Computed values

Fe5Al3 in Cmmm by PET-OMat-S (machine-learned potential) -> volume 11.6 Å³ per atom
Fe4CoSe8 in No. 12 by PBEsol -> volume 15.9 Å³ per atom
Zr10PdPt in C2/m by r2SCAN -> bulk modulus 107 GPa
Zr4MoC4 in I4/m by r2SCAN -> bulk modulus 204 GPa
GeSi7 in No. 166 by PBEsol -> volume 21.7 Å³ per atom
CdBe7S5Se3 in No. 156 by r2SCAN+rVV10 -> volume 16.6 Å³ per atom
Cr2MoAu12 in I4/m by PBEsol -> volume 16.5 Å³ per atom
AuNi2InSn4 in No. 164, +1% (11-20) biaxial strain, out-of-plane dimension fixed by PET-MAD-S 1.6 (machine-learned potential) -> energy relative to the unstrained cell 2.385 meV/atom, mean in-plane stress, positive in tension 1.784 GPa